According to HSE, Hg5SeTe4(100) [#82] (15.3 Å film) has a calculated minimum direct band gap of 1.305 eV.
According to GGA-PBEsol, the (110) surface of Ti2CrRh [P4/mmm] (10.6 Å film) has a γ_surf of 2.60 J/m².